rev-vdW-DF2//r2SCAN+rVV10 gives the reaction Fe* + 2 Cl* → Fe vacancy + FeCl2(g) at a top Fe atom (originally bonded to 5 Cl) on FeCl₂(101̄4) (1.50 nm^2 surface supercell) (remark: not checked against measurements; includes a rearrangement of the surface; its electronic state is in doubt; the vacancy's form may be peculiar to r2SCAN+rVV10) a desorption energy of the etch product of 1.51 eV.
r2SCAN-D4//PBE0-D3(BJ) gives the gas-phase reaction AlBr3(NH2Me) → AlBr3 + MeNH2 (remark: this method missed its lab check) a bond dissociation enthalpy at 298 K of 168.6 kJ/mol.